The (Ga_As + Si_As) complex in GaAs (charge +1, spin 1, about Cs symmetry, nucleus: As with 4 Ga at 2.43 to 2.47 Å, 4.03 Å from the atom with the most spin, mean of 2 alike) was studied in HSE06 (remark: the ground state is unsure), where its arsenic-75 quadrupolar coupling constant CQ equals 20.7 MHz, its electric field gradient asymmetry parameter equals 0.59, its Voronoi spin population of the atom equals 0.052 electrons, its Ns↑ − Ns↓ in the atom's PAW sphere equals 0.002 electrons, its Np↑ − Np↓ in the atom's PAW sphere equals 0.028 electrons and its integrated d spin density inside the atomic PAW sphere equals 0.001 electrons.